Formula & Symmetry & Case & Method & Result \\
\hline
CuSbS & Pnma & temperature: 300, bands: hse06, doping: 19 & Boltzmann transport at a constant relaxation time (r2SCAN's bands fitted to HSE06's, with spin-orbit coupling) & Seebeck coefficient at 300 K and a hole concentration of 10¹⁹ cm⁻³ in the constant relaxation time approximation 217 uV/K; transport effective mass at a hole density of 10¹⁹ cm⁻³ and 300 K 0.46 m0; p-type complexity factor Nv*K* at 300 K and p = 10¹⁹ cm⁻³ 1.2; maximum p-type power factor at 300 K (τ = 10 fs) 4.1 μW/(cm K²); maximum p-type power factor along the best axis at 300 K (τ = 10 fs) 5.1 μW/(cm K²); p-type power factor anisotropy at 300 K (best-axis peak over worst-axis value at the same doping) 1.5 \\
Hf3GeO8(105) & I-42m & - & r2SCAN+rVV10 & surface formation energy 1.92 J m⁻² \\
KCaBO3 & C2/c & - & r2SCAN0 & total magnetic moment per atom 0.00 μB/atom \\
HfTaN & P4/nmm & - & the bands' velocities (r2SCAN, with PBEsol's spin-orbit correction) & plasma frequency (r2SCAN, with any SOC correction) 4.80 eV \\
Hf5Si4 & P41212 & (112) surface & r2SCAN & surface formation energy 2.22 J m⁻² \\
AgHg2BS4 & Pmn21 & - & r2SCAN & volume 20.8 Å3/atom \\
Ba2Bi2O5 & P21/c & - & strained cells' levels (r2SCAN, without spin-orbit coupling) & deformation potential Ξ of the conduction band 2.2 eV \\
Pb5V3O12 & P63/m & - & r2SCAN & mass per unit volume 7.03 g/cm^3; energy above the lowest-energy combination of other phases 22 meV per atom; cohesive energy (E_coh) 5.11 eV atom⁻¹ \\
LiYMo2O8 & P-1 & - & r2SCAN & total magnetic moment per atom 0.00 μB/atom \\
HfTi3N & Pmn21 & - & r2SCAN+rVV10 & spectral bandwidth of optical hyperbolicity 0.00 eV; CIELAB chroma 6; CIELAB L* 78; a* -1; CIELAB b* 6; minimum principal-axis plasma energy ħω_p,min 1.19 eV \\
beta-NbON & - & - & BSE on r2SCAN & O K-edge XLD 1.14 Mb; E_CBM − E_peak for the first O K-edge XANES peak (BSE) 0.1 eV \\
YZr3N4 & Pm-3m & - & PBEsol with the coupling to phonons & electronic heat capacity coefficient γel 8.56 mJ/(mol K²) \\